Computed values

According to r2SCAN+U, V2P3O10 (P21/m) has a magnetization M of 0.00 Bohr magnetons per atom.
At the r2SCAN+U level, BaCuCo2F8 (P-1) shows a magnetization M of 0.00 Bohr magnetons per atom.